Compound & Symmetry & System & Method & Remark & Result \\
\hline
Ti$_{6}$TeS & Amm2 & m/n superlattice, m = 1, n = 1 & HSE06 & - & cell volume per atom 17 Å^3/atom \\
MgCoPtSi2 & Amm2 & 2 + 2 superlattice & PBEsol & - & cell volume per atom 15 Å^3/atom \\
Pt$_{2}$AgGa & P4/mmm & - & SCAN & doubtful: it includes the strain energy of another functional's geometry & formation energy per atom -0.4 eV/atom \\
Mg$_{3}$ZnS$_{2}$Te$_{2}$ & Pmm2 & - & PET-MAD-S 1.6 (machine-learned potential) & - & bulk elastic modulus 47 GPa \\
Sb$_{2}$SSe$_{2}$ & - & 2D sheet, parallel-stacked bilayer, Se on top of Se & HSE06+D3 & - & valence band maximum below the vacuum level 5.6 eV \\
NbMoIr$_{2}$Co$_{4}$ & Pm & m/n superlattice, m = 1, n = 1 & r2SCAN & - & crystal density 13.24 g/cm3; mean NN distance 2.519 angstrom; lattice parameter a 5.240 angstrom; b 4.223 angstrom; cell length c 5.279 angstrom; β angle of the conventional unit cell 119.7 ° \\
Ba$_{3}$Sr$_{3}$Sn$_{2}$O$_{2}$ & R-3m & m/n superlattice, m = 2, n = 2 & LDA & - & calculated electronic band gap 0.0 eV \\
Hf2CoIrNi2Si6 & R3m & 1 + 1 superlattice & r2SCAN & - & cell volume per atom 15 Å^3/atom \\